Calculated properties

r2SCAN+DMFT at 600 K run on Sm-124 (Ba₂SmCu₄O₈), double counting: following, kelvin: 600 (remark: 4f levels left out) finished: magnetic ions' share of the states at the poorer edge of the gap by DMFT, taken as 0 if there is no gap or a wide band sets it = 0.00 %
PBEsol+DMFT at 600 K run on 3R-cuprous ferrite, double counting: following, kelvin: 600 finished: magnetic ions' share of the states at the poorer edge of the gap by DMFT, taken as 0 if there is no gap or a wide band sets it = 5 %